Calculated properties

Formula & Symmetry & Case & Theory & Substitution energy [eV] \\
\hline
Ta$_{2}$Si & I4/mcm & Nb$_{Ta}$ center, sublattice concentration 1/16 & SevenNet-0 (machine-learned potential) & -0.05 \\
In$_{2}$GaAlO$_{6}$ & P$\bar{6}$m2 & Hg$_{Al}$ center, sublattice concentration 1/4 & MACE-MPA-0+D3(BJ) (machine-learned potential) & 7.64 \\